With r²SCAN+rVV10, we obtain for a vacuum-separated ZrO₂ (011) slab containing 8 cation planes and constructed from the non-centrosymmetric orthorhombic structure (space group Pca2_1) (polar axis c, with 1 × (O²⁻ added on the positive face and O²⁻ taken off on the negative face) per 38 Å² cell) (remark: the same calculation in HSE06 missed its lab check; it may have no barrier to the lower form; only metastable; the k-mesh can miss a band edge) an ionization energy (IE) from the bulk VBM at the face with positive polarization charge of 7.22 eV and a bulk-referenced ionization potential of the negatively polarized surface of 5.79 eV.
With r²SCAN+rVV10, we obtain for a vacuum-separated Hf₀.₅Zr₀.₅O₂ (111) slab containing 5 cation planes and constructed from the non-centrosymmetric orthorhombic structure (space group Pca2_1) (P along c, Hf and Zr ordered on alternate planes, 1×2 in-plane supercell, transfer of 1 O²⁻ per 91 Å² from the negative side to the positive side) (remark: the same calculation in HSE06 missed its lab check; the k-mesh can miss a band edge) an ionization energy (IE) from the bulk VBM at the face with positive polarization charge of 7.33 eV and a bulk-referenced ionization potential of the negatively polarized surface of 7.07 eV.
With one-shot HSE06 on r²SCAN+rVV10 orbitals and geometries, we obtain for a vacuum-separated HfO₂ (111) slab containing 4 cation planes and constructed from the non-centrosymmetric orthorhombic structure (space group Pca2_1) ([001] polar axis, 1×2 in-plane supercell, 1 extra O²⁻ on the positive surface and 1 missing from the negative surface per 90 Å²) (remark: this method missed its lab check; the k-mesh can miss a band edge) an ionization energy (IE) from the bulk VBM at the face with positive polarization charge of 8.39 eV and a bulk-referenced ionization potential of the negatively polarized surface of 8.03 eV.